DFT results

r2SCAN predicts that BaAg3Ga (No. 42) has a N(EF) of 0.45 per eV per atom.